Relaxed structures from a DFT study of these cases:
- a Si dangling bond (backed by two N and one O) with added Br near the interface of Si4O5N2 on Si(001)
- a Si dangling bond (backed by two N and one O) near the interface of Si4O5N2 on Si(001)

They can include metastable forms and reference structures, such as a clean host or a free molecule. Learned potentials proposed many of the starting structures, and made any amorphous part.

A periodic cell (BrH5N22O54Si154), relaxed in r2SCAN:
236
Lattice="11.5491 0 0 0 11.5491 0 -0.5436 -0.5228 28.8671" pbc="T T T"
O 10.884 7.295 0.174
O 3.279 11.343 0.332
O 0.368 11.371 0.3
Si 10.273 11.436 0.506
Si 9.286 3.857 0.592
O 5.152 6.045 0.606
Si 4.921 11.268 0.634
Si 2.189 3.588 0.684
Si 4.557 7.55 0.658
Si 5.202 3.312 0.858
Si 9.44 7.466 1.009
Si 2.258 7.597 1.028
Si 1.819 11.369 1.122
Si 9.546 1.802 1.827
O 5.55 8.097 1.83
Si 1.776 5.544 2.046
Si 9.536 9.595 1.967
Si 5.475 1.47 2.143
Si 5.47 5.265 2.058
Si 1.823 1.841 2.241
Si 9.357 5.536 2.241
Si 5.519 9.683 2.292
Si 1.802 9.439 2.381
Si 7.572 1.73 3.275
Si 11.341 1.871 3.421
Si 7.38 5.623 3.44
Si 11.384 5.574 3.439
Si 7.603 9.667 3.396
Si 3.641 5.575 3.517
Si 11.325 9.467 3.518
Si 3.686 1.734 3.636
Si 3.674 9.578 3.742
Si 7.489 3.659 4.744
Si 7.492 7.628 4.716
Si 7.578 -0.056 4.828
Si 11.347 7.513 4.82
Si 11.357 11.458 4.789
Si 3.695 3.696 4.92
Si 11.369 3.715 4.867
Si 3.692 7.527 4.88
Si 3.638 -0.092 5.057
Si 9.402 7.544 6.145
Si 9.474 -0.099 6.2
Si 1.742 3.691 6.238
Si 5.639 3.678 6.223
Si 9.409 3.707 6.171
Si 1.731 7.543 6.19
Si 5.636 7.567 6.191
Si 5.655 11.432 6.228
Si 1.664 -0.107 6.256
Si 9.418 5.638 7.543
Si 1.711 9.483 7.537
Si 9.446 9.486 7.519
Si 1.726 1.788 7.614
Si 5.629 1.771 7.599
Si 9.456 1.799 7.577
Si 1.747 5.636 7.577
Si 5.65 5.634 7.553
Si 5.621 9.489 7.559
Si 3.684 1.756 8.922
Si 3.701 5.639 8.914
Si 11.358 5.638 8.922
Si 3.652 9.501 8.872
Si 7.543 9.493 8.918
Si 11.363 9.489 8.907
Si 7.54 1.762 8.95
Si 11.37 1.784 8.96
Si 7.536 5.635 8.95
Si -0.162 -0.158 10.312
Si 3.67 -0.166 10.284
Si 7.535 -0.158 10.327
Si -0.165 3.704 10.288
Si 3.696 3.682 10.256
Si 7.53 3.688 10.277
Si -0.162 7.589 10.271
Si 3.669 7.6 10.252
Si 7.541 7.582 10.286
Si 9.451 3.648 11.612
Si 1.783 3.663 11.624
Si 5.608 3.689 11.629
Si 9.479 7.602 11.629
Si 5.59 7.66 11.609
Si 1.777 -0.172 11.685
Si 5.575 -0.162 11.665
Si 9.473 -0.157 11.685
Si 1.76 7.559 11.654
Si 9.506 5.61 12.846
Si 5.547 5.698 12.85
Si 1.762 1.762 13.044
Si 5.579 1.76 13.013
Si 9.466 1.765 13.047
Si 1.779 5.583 12.959
Si 1.819 9.46 13.078
Si 5.63 9.519 13.113
Si 9.469 9.487 13.074
Si 7.534 5.785 14.03
Si -0.18 5.422 14.25
Si 3.708 5.667 14.321
Si -0.159 1.708 14.43
Si 7.505 1.726 14.367
Si 3.684 1.821 14.423
Si -0.132 9.407 14.4
Si 3.727 9.452 14.527
Si 7.577 9.617 14.511
Si 7.363 3.864 15.261
Si -0.083 7.343 15.525
Si 7.564 7.544 15.594
Si -0.171 -0.238 15.793
Si 3.735 -0.092 15.789
Si -0.207 3.598 15.845
Si 3.646 3.798 15.763
Si 3.753 7.466 15.885
Si 7.65 -0.016 16.037
Si 9.116 3.846 16.706
Si 5.672 4.433 16.797
Si 9.532 7.057 16.766
Si 5.807 6.788 16.937
Si 1.755 0.151 17.015
Si 1.711 6.851 16.953
H 1.737 1.65 17.062
Si 1.76 4.329 17.128
Si 5.594 -0.034 17.25
N 9.327 5.401 17.404
Si 9.707 -0.05 17.472
O 8.342 2.721 17.693
O 5.379 10.073 18.076
O 1.366 7.819 18.243
O 6.108 3.932 18.342
N 5.692 1.333 18.403
N 9.85 7.595 18.4
O 9.552 10.198 18.432
O 10.244 1.11 18.54
O 6.301 6.959 18.498
Si 6.967 2.567 18.561
O 2.076 3.645 18.612
Si 9.746 5.973 18.94
Si 1.871 -0.097 19.346
Si 9.463 8.9 19.396
Si 4.468 9.902 19.434
N 3.614 -0.124 19.485
O 11.164 5.392 19.476
O 3.434 8.647 19.508
Si 1.828 8.347 19.694
Si 4.583 1.283 19.767
Si 7.178 7.042 19.86
Si 10.881 1.29 20.042
N 1.057 1.429 19.958
O 7.558 2.259 20.027
N 7.878 8.624 19.971
Si 1.934 2.965 20.095
N 8.517 5.905 20.107
N 1.216 9.964 20.078
O 5.516 9.648 20.629
N 3.449 2.34 20.688
O 1.392 7.061 20.687
O 7.649 -0.345 20.753
Si 0.467 5.666 20.839
O 10.42 8.983 20.754
O 10.596 -0.045 20.891
O 10.227 2.489 20.933
H 6.186 6.836 20.916
O 1.342 4.248 21.008
Si 7.085 9.707 20.998
Si 7.179 1.151 21.163
Si -0.09 10.174 21.195
N 5.506 1.217 21.272
Si 9.016 5.646 21.724
N 10.755 5.862 22.042
Si 4.048 1.457 22.118
O 8.611 4.15 22.181
Si 9.287 2.691 22.265
O 8.077 1.614 22.418
Br 3.536 10.805 22.413
O 7.31 9.251 22.549
O 8.078 6.681 22.553
O 0.468 10.369 22.711
Si 7.201 7.816 23.299
O 5.603 7.459 23.36
O 3.848 1.994 23.631
O 10.123 2.562 23.628
Si 10.941 6.173 23.735
H 1.247 4.749 23.773
O 10.754 7.756 24.091
Si 0.874 10.928 24.217
H 7.042 4.401 24.341
N 0.846 5.487 24.338
O 3.176 8.105 24.351
O 9.619 5.542 24.46
O -0.204 0.511 24.573
O 2.236 0.138 24.674
Si 4.667 7.537 24.685
N 7.797 7.768 24.909
Si 3.483 1.097 25
Si 10.371 1.711 24.977
N 7.083 4.975 25.172
N 0.808 9.506 25.156
Si 8.358 6.107 25.316
O 4.577 6.049 25.364
Si 10.839 8.772 25.364
O 4.813 0.301 25.471
O 9.718 9.935 25.46
O 9.083 0.987 25.645
Si 2.145 8.542 25.554
N 5.337 8.638 25.823
O 10.97 2.766 26.033
Si 1.322 5.595 25.997
Si 7.019 8.857 26.025
N 7.207 10.584 26.02
O 3.022 2.089 26.175
Si 5.714 5.186 26.173
O 1.753 7.13 26.244
Si 8.831 11.053 26.257
O 2.481 4.577 26.478
O 2.925 9.423 26.65
Si 5.872 -0.054 26.668
O 10.825 7.936 26.743
N 5.093 3.73 26.833
N 8.835 6.172 26.946
N -0.031 5.274 27.016
Si 3.402 3.385 27.079
Si 4.413 9.123 27.175
O 6.437 1.324 27.31
Si -0.406 3.633 27.378
O 6.263 6.091 27.414
Si 10.421 6.523 27.436
O 7.44 8.418 27.54
O 9.175 11.04 27.849
Si 6.068 2.786 27.945
Si 7.602 6.835 27.947
N 5.069 10.549 27.896
O 0.738 2.871 28.213
O 4.323 7.905 28.218
O 9.9 3.621 28.377
O 7.44 3.458 28.473
H 1.187 7.31 28.542
N 3.191 3.041 28.781

A periodic cell (BrH5N22O54Si154), relaxed in r2SCAN:
236
Lattice="11.5491 0 0 0 11.5491 0 -0.5436 -0.5228 28.8671" pbc="T T T"
O 10.892 7.239 0.179
O 3.279 11.327 0.327
O 0.374 11.357 0.291
Si 10.278 11.428 0.481
Si 9.276 3.821 0.577
O 5.145 6.012 0.614
Si 4.919 11.237 0.631
Si 2.164 3.56 0.701
Si 4.557 7.519 0.667
Si 5.175 3.274 0.867
Si 9.446 7.432 1.01
Si 2.256 7.576 1.026
Si 1.82 11.351 1.119
Si 9.542 1.779 1.823
O 5.532 8.064 1.855
Si 9.537 9.577 1.943
Si 5.464 5.23 2.062
Si 1.769 5.526 2.051
Si 5.465 1.436 2.153
Si 9.363 5.502 2.234
Si 1.815 1.815 2.255
Si 5.513 9.658 2.293
Si 1.799 9.421 2.376
Si 7.566 1.712 3.272
Si 11.331 1.853 3.426
Si 7.382 5.598 3.431
Si 11.381 5.559 3.444
Si 7.605 9.65 3.382
Si 3.635 5.557 3.521
Si 11.318 9.456 3.507
Si 3.678 1.716 3.648
Si 3.667 9.567 3.743
Si 7.485 3.642 4.743
Si 7.491 7.611 4.703
Si 7.574 -0.074 4.82
Si 11.339 7.505 4.815
Si 11.347 11.442 4.789
Si 3.685 3.682 4.929
Si 11.364 3.701 4.871
Si 3.687 7.515 4.877
Si 3.628 11.441 5.065
Si 9.395 7.537 6.139
Si 9.465 -0.109 6.198
Si 5.635 3.67 6.223
Si 9.401 3.697 6.172
Si 1.724 7.54 6.186
Si 5.634 7.56 6.182
Si 5.652 11.423 6.224
Si 1.652 -0.114 6.26
Si 1.731 3.685 6.25
Si 5.646 5.632 7.549
Si 9.41 5.634 7.539
Si 1.704 9.477 7.538
Si 9.436 9.48 7.514
Si 1.714 1.78 7.622
Si 5.624 1.764 7.596
Si 9.448 1.79 7.577
Si 1.736 5.641 7.582
Si 5.619 9.482 7.555
Si 3.679 1.756 8.921
Si 7.533 1.761 8.95
Si 3.699 5.644 8.911
Si 7.529 5.643 8.949
Si 11.342 5.647 8.926
Si 3.65 9.505 8.867
Si 7.536 9.494 8.919
Si 11.351 9.488 8.901
Si 11.356 1.779 8.968
Si 3.667 7.609 10.248
Si -0.176 -0.169 10.317
Si 3.67 -0.162 10.284
Si 7.528 -0.155 10.33
Si -0.168 3.71 10.284
Si 3.693 3.686 10.251
Si 7.526 3.694 10.268
Si 7.531 7.59 10.291
Si 11.354 7.603 10.278
Si 1.781 3.663 11.621
Si 5.607 3.702 11.62
Si 9.447 3.676 11.601
Si 1.743 7.559 11.625
Si 5.585 7.682 11.617
Si 1.772 -0.177 11.677
Si 5.572 -0.15 11.674
Si 9.46 -0.152 11.696
Si 9.449 7.642 11.66
Si 9.494 5.634 12.847
Si 5.539 5.711 12.841
Si 1.765 5.598 12.936
Si 1.77 1.753 13.038
Si 5.604 1.781 13.011
Si 9.49 1.791 13.022
Si 1.801 9.444 13.053
Si 5.617 9.542 13.138
Si 9.396 9.531 13.141
Si 7.52 5.838 14.025
Si -0.181 5.444 14.238
Si 7.549 1.774 14.348
Si 3.689 5.674 14.294
Si -0.152 1.733 14.426
Si 3.705 1.807 14.405
Si -0.147 9.413 14.374
Si 3.696 9.394 14.514
Si 7.492 9.705 14.648
Si 7.412 3.907 15.237
Si -0.102 7.366 15.51
Si 7.507 7.566 15.622
Si 3.671 -0.14 15.725
Si 3.621 3.797 15.703
Si -0.181 -0.239 15.754
Si -0.165 3.635 15.842
Si 3.766 7.424 15.909
Si 7.689 0.209 16.184
Si 9.177 3.915 16.686
Si 5.655 4.287 16.737
Si 9.502 7.126 16.75
Si 1.726 0.249 16.933
H 1.709 1.748 16.922
Si 1.691 6.873 16.934
Si 5.819 6.684 17.002
Si 1.802 4.374 17.146
N 9.334 5.471 17.391
Si 9.791 0.025 17.475
N 6.495 0.729 17.453
Si 5.02 -0.227 17.626
O 8.507 2.757 17.688
O 5.467 9.749 18.017
O 5.941 3.354 18.107
Si 7.077 2.186 18.235
O 1.29 7.846 18.209
N 9.779 7.692 18.383
O 10.502 1.149 18.487
O 6.333 6.94 18.545
O 9.502 10.332 18.488
O 2.187 3.777 18.656
Si 9.735 6.063 18.923
N 3.892 -0.29 19.07
Si 2.134 -0.041 19.22
O 11.161 5.509 19.449
O 3.438 8.452 19.44
Si 9.463 9.001 19.41
Si 4.535 9.64 19.383
Si 1.827 8.36 19.641
O 7.388 1.926 19.783
N 1.335 1.498 19.944
Si 7.209 7.11 19.901
Si 11.145 1.354 19.983
N 1.391 10.043 20.002
N 8.533 5.967 20.111
N 7.904 8.717 20.057
Si 2.035 3.127 20.16
O 1.347 7.153 20.69
O 10.539 9.085 20.677
O 5.44 9.279 20.661
O 10.467 2.579 20.823
Si 0.432 5.763 20.831
O 10.803 0.052 20.871
Si 5.104 3.562 20.867
O 7.032 -0.305 21.045
N 3.489 2.82 21.034
O 1.302 4.373 21.004
H 6.242 6.881 20.967
Si 6.948 9.65 21.118
Si 0.077 10.237 21.122
Si 7.092 1.288 21.238
Si 9.024 5.623 21.709
N 5.711 2.119 21.779
N 10.736 5.895 22.043
Si 9.502 2.671 22.147
O 8.712 4.078 22.076
Br 3.756 11.082 22.11
O 8.385 1.518 22.166
Si 4.113 1.697 22.205
O 8.048 6.568 22.595
O 7.256 9.159 22.636
O 0.634 10.325 22.653
Si 7.174 7.703 23.339
O 5.583 7.332 23.389
O 10.278 2.512 23.55
H 1.278 4.769 23.716
Si 10.919 6.127 23.744
O 3.729 2.01 23.757
O 10.709 7.701 24.111
Si 0.954 10.832 24.19
N 0.827 5.438 24.327
H 7.043 4.284 24.395
O 3.181 8.047 24.361
O 9.612 5.462 24.47
O 2.389 -0.089 24.599
O -0.072 0.462 24.558
Si 4.661 7.467 24.715
Si 10.459 1.651 24.91
N 7.786 7.683 24.937
Si 3.487 1.007 25.04
N 0.816 9.42 25.138
N 7.069 4.899 25.197
Si 8.353 6.026 25.335
O 4.557 5.991 25.416
Si 10.841 8.713 25.375
O 4.867 0.266 25.459
O 9.142 0.921 25.529
O 9.735 9.884 25.458
Si 2.147 8.46 25.569
N 5.342 8.594 25.825
O 11.009 2.695 26.006
Si 1.316 5.511 25.982
Si 7.028 8.804 26.034
N 7.232 10.534 26.027
Si 5.698 5.112 26.199
Si 8.856 11.025 26.223
O 2.989 1.908 26.282
O 1.774 7.038 26.252
O 2.447 4.44 26.419
Si 5.898 -0.1 26.674
O 2.917 9.342 26.674
N 5.062 3.647 26.833
O 10.839 7.88 26.755
N -0.036 5.207 27.008
N 8.839 6.112 26.959
Si 3.369 3.28 27.083
Si 4.419 9.078 27.18
O 6.464 1.273 27.332
Si -0.418 3.564 27.357
O 6.266 6.017 27.433
Si 10.427 6.464 27.442
O 7.436 8.362 27.551
O 9.205 -0.482 27.815
N 5.068 10.512 27.892
Si 6.047 2.726 27.96
Si 7.601 6.777 27.956
O 0.701 2.82 28.242
O 4.357 7.866 28.232
O 9.847 3.538 28.303
O 7.394 3.432 28.509
H 1.184 7.286 28.54
N 3.163 3.012 28.798

A periodic cell (BrH5N22O54Si154), relaxed in HSE06:
236
Lattice="11.5491 0 0 0 11.5491 0 -0.5436 -0.5228 28.8671" pbc="T T T"
O 10.888 7.276 0.167
O 3.276 11.331 0.348
O 0.365 11.365 0.324
Si 10.273 11.428 0.525
Si 9.287 3.837 0.592
O 5.151 6.045 0.623
Si 4.916 11.259 0.638
Si 2.188 3.587 0.689
Si 4.559 7.548 0.679
Si 5.184 3.312 0.858
Si 9.448 7.455 1.002
Si 2.26 7.588 1.051
Si 1.818 11.363 1.136
Si 9.551 1.793 1.842
O 5.547 8.093 1.851
Si 9.541 9.582 1.976
Si 5.469 1.467 2.142
Si 5.465 5.26 2.067
Si 1.782 5.535 2.065
Si 1.828 1.838 2.248
Si 9.362 5.526 2.236
Si 5.518 9.679 2.303
Si 1.801 9.434 2.395
Si 7.57 1.723 3.276
Si 11.346 1.865 3.43
Si 7.385 5.612 3.441
Si 11.384 5.566 3.446
Si 7.606 9.659 3.4
Si 3.643 5.571 3.531
Si 11.324 9.458 3.53
Si 3.689 1.728 3.643
Si 3.675 9.574 3.751
Si 7.491 3.65 4.746
Si 7.495 7.619 4.717
Si 7.58 -0.062 4.829
Si 11.347 7.503 4.826
Si 11.358 11.452 4.793
Si 3.698 3.689 4.928
Si 11.37 3.708 4.873
Si 3.694 7.523 4.888
Si 3.639 11.453 5.065
Si 9.402 7.537 6.147
Si 9.475 -0.104 6.201
Si 1.744 3.685 6.242
Si 5.643 3.671 6.226
Si 9.408 3.7 6.173
Si 1.731 7.537 6.194
Si 5.639 7.561 6.193
Si 5.658 11.426 6.229
Si 1.664 -0.112 6.26
Si 9.419 5.631 7.543
Si 1.712 9.477 7.538
Si 9.447 9.48 7.517
Si 1.727 1.782 7.615
Si 5.632 1.764 7.6
Si 9.456 1.793 7.578
Si 1.748 5.63 7.58
Si 5.651 5.629 7.554
Si 5.623 9.483 7.559
Si 3.685 1.75 8.92
Si 3.703 5.634 8.913
Si 11.358 5.633 8.921
Si 3.653 9.496 8.869
Si 7.545 9.488 8.917
Si 11.363 9.485 8.905
Si 7.542 1.755 8.95
Si 11.37 1.778 8.96
Si 7.536 5.63 8.95
Si 3.669 7.596 10.248
Si -0.162 -0.164 10.31
Si 3.671 -0.171 10.281
Si 7.537 -0.164 10.326
Si -0.164 3.698 10.285
Si 3.698 3.676 10.252
Si 7.532 3.682 10.273
Si -0.162 7.585 10.268
Si 7.542 7.578 10.283
Si 9.452 3.644 11.607
Si 1.784 3.659 11.619
Si 5.609 3.682 11.622
Si 1.76 7.556 11.648
Si 9.48 7.6 11.624
Si 5.59 7.657 11.603
Si 1.778 -0.176 11.681
Si 5.576 -0.167 11.662
Si 9.475 -0.162 11.681
Si 9.509 5.607 12.836
Si 5.547 5.692 12.837
Si 1.762 1.758 13.037
Si 5.581 1.756 13.006
Si 9.466 1.762 13.04
Si 1.78 5.58 12.95
Si 1.819 9.455 13.072
Si 5.631 9.514 13.108
Si 9.468 9.483 13.07
Si 7.533 5.78 14.013
Si -0.178 5.421 14.24
Si 3.712 5.661 14.307
Si -0.159 1.708 14.422
Si 7.506 1.721 14.359
Si 3.685 1.816 14.414
Si -0.133 9.404 14.394
Si 3.727 9.445 14.519
Si 7.576 9.615 14.506
Si 7.366 3.863 15.248
Si -0.083 7.339 15.519
Si 7.565 7.533 15.576
Si 3.647 3.795 15.747
Si -0.174 -0.237 15.782
Si 3.732 -0.096 15.779
Si -0.209 3.6 15.832
Si 3.759 7.455 15.869
Si 7.645 -0.016 16.03
Si 9.113 3.847 16.698
Si 5.672 4.43 16.777
Si 9.527 7.046 16.754
Si 1.718 6.842 16.935
Si 5.814 6.781 16.926
Si 1.751 0.165 16.999
H 1.734 1.665 17.024
Si 1.76 4.327 17.108
Si 5.585 -0.031 17.246
N 9.328 5.398 17.401
Si 9.702 -0.05 17.46
O 8.332 2.717 17.674
O 5.375 10.081 18.074
O 1.389 7.806 18.229
O 6.1 3.924 18.319
N 5.681 1.336 18.39
N 9.831 7.597 18.383
O 9.541 10.196 18.412
O 10.239 1.101 18.534
Si 6.959 2.563 18.544
O 6.315 6.958 18.482
O 2.067 3.648 18.594
Si 9.739 5.98 18.935
Si 1.868 -0.09 19.329
Si 9.456 8.904 19.381
Si 4.465 9.912 19.43
N 3.609 -0.116 19.466
O 11.157 5.409 19.474
O 3.437 8.655 19.504
Si 1.835 8.347 19.679
Si 4.576 1.29 19.754
N 1.053 1.434 19.938
Si 7.181 7.051 19.851
Si 10.88 1.283 20.032
O 7.549 2.251 20.008
N 7.876 8.634 19.967
Si 1.927 2.971 20.075
N 8.518 5.917 20.106
N 1.221 9.965 20.057
O 5.51 9.659 20.625
N 3.44 2.344 20.67
O 1.394 7.068 20.675
O 10.426 8.986 20.727
O 7.637 -0.343 20.772
Si 0.466 5.678 20.83
O 10.61 -0.052 20.88
O 10.223 2.466 20.936
H 6.182 6.846 20.903
O 1.337 4.256 20.987
Si 7.077 9.708 20.999
Si 7.165 1.158 21.153
Si -0.081 10.167 21.179
N 5.494 1.229 21.256
Si 9.021 5.651 21.721
N 10.759 5.876 22.037
Si 4.036 1.464 22.101
O 8.634 4.15 22.169
Si 9.283 2.683 22.263
O 8.053 1.632 22.408
Br 3.51 10.83 22.378
O 8.069 6.674 22.549
O 7.295 9.238 22.544
O 0.473 10.352 22.698
Si 7.191 7.806 23.295
O 5.596 7.449 23.363
O 3.849 1.986 23.619
O 10.105 2.533 23.633
Si 10.937 6.173 23.733
H 1.247 4.756 23.756
O 10.75 7.75 24.103
Si 0.879 10.913 24.203
H 7.044 4.39 24.35
N 0.835 5.476 24.333
O 9.61 5.544 24.445
O 3.182 8.09 24.357
O -0.203 0.489 24.558
O 2.238 0.129 24.66
Si 4.671 7.525 24.693
N 7.787 7.762 24.904
Si 3.487 1.085 24.986
Si 10.375 1.686 24.977
N 0.816 9.492 25.147
N 7.087 4.97 25.174
Si 8.356 6.107 25.308
O 4.588 6.04 25.372
Si 10.847 8.761 25.376
O 4.812 0.282 25.46
O 9.721 9.915 25.492
Si 2.147 8.521 25.556
O 9.097 0.961 25.661
N 5.335 8.627 25.832
O 10.982 2.736 26.032
Si 1.317 5.576 25.989
Si 7.016 8.848 26.027
N 7.207 10.574 26.033
O 3.04 2.076 26.166
Si 5.723 5.178 26.18
O 1.752 7.107 26.237
Si 8.832 11.035 26.28
O 2.474 4.554 26.459
Si 5.862 -0.067 26.666
O 10.848 7.92 26.748
O 2.922 9.393 26.659
N 5.094 3.726 26.838
N 8.843 6.176 26.933
N -0.036 5.252 27.007
Si 3.402 3.375 27.071
Si 4.411 9.108 27.185
O 6.412 1.314 27.308
Si -0.414 3.612 27.373
O 6.277 6.075 27.422
Si 10.428 6.509 27.432
O 7.44 8.407 27.538
Si 7.614 6.828 27.94
N 5.058 10.541 27.898
O 9.169 11.027 27.872
Si 6.055 2.772 27.951
O 0.719 2.868 28.235
O 4.327 7.905 28.242
O 9.877 3.597 28.351
O 7.425 3.422 28.5
H 1.194 7.283 28.561
N 3.182 3.042 28.774
